Calculated properties

At the PBEsol level, YAgO₂ (P6₃/mmc, no. 194) shows an ε(0) of 11.
At the r2SCAN level, LiAgPb₂I₆ (R3, no. 146) shows an ε(0) of 21.
At the r2SCAN level, ordered In₀.₄Al₀.₆P₀.₂As₀.₈ (I4̄m2, no. 119) (+2.4% shear, axes [001] and [100]) shows an ε(0) of 12.
At the r2SCAN level, LuAgSSe (R-3m) (+1.5% biaxial strain in the (11-20) plane) shows an ε(0) of 22.
According to PBEsol, LaYO₂H₂ (P4̄m2, no. 115) (superlattice with 2/2 periodicity) has an ε(0) of 17.
At the PBEsol level, LiHg₂BSe₄ (I4̄, no. 82) (+3% biaxial strain in (001), no Poisson relaxation) (remark: doubtful) shows an ε(0) of 20.
At the PBEsol level, BAl₂N₃ (Cc, no. 9) (ε_biax = -2% in the (100) plane) shows an ε(0) of 9.
According to r2SCAN, Ba3Ti2O7 (Fmm2) (at 7.5 GPa) has an ε(0) of 344.
At the r2SCAN level, Ba4N2HBr (R-3m) (-1.5% biaxial strain in the (0001) plane) shows an ε(0) of 47.
At the r2SCAN level, Cs₂AgAuTiS₄ (C222, no. 21) (P = 2 GPa) shows an ε(0) of 8.
At the r2SCAN level, Rb₂LiRhBr₆ (P3̄m1, no. 164) shows an ε(0) of 8.
At the r2SCAN level, CsLaTeSe (R3m) shows an ε(0) of 12.